* hydrogen interstitial defect in a-In-Zn-O, In/Zn = 1/3, model 1 (153 atoms/cell), Fermi level at EC, reservoir ½H2: HSE06 (relaxed in HSE06) (remark: a learned potential made the glass; not checked against measurements; the trap may ionise in a larger cell; includes a lasting rearrangement of the glass) defect formation energy at the lowest-energy site (q = -1, OH beside two trapped electrons) -0.11 eV
* *CH3CCHC(CH3)O → *CH3CCHCCH3 + *O on the Al/Ir-terminated IrAl(110) facet: harmonic transition-state theory on optB88-vdW//rev-vdW-DF2 (remark: the same calculation in rev-vdW-DF2 missed its lab check on barriers) base-10 logarithm of the forward reaction rate constant in s⁻¹ at 200 °C 8.5, base-10 logarithm of the forward reaction rate constant in s⁻¹ at 300 °C 9.3, base-10 logarithm of the forward reaction rate constant in s⁻¹ at 400 °C 9.8, log10 of the reverse rate constant in s⁻¹ at 300 °C, per site at unit coverages 2.9